Formula, System, Theory, Density of states within about 0.4 eV of the Fermi energy [states/eV per atom], Mixing energy relative to isostructural SnGeSe4 and SnGeTe4 sheets [meV per atom]
ordered Sn0.5Ge0.5Te0.5Se1.5, 2D sheet, DFT-PBE, 0.352, 3.901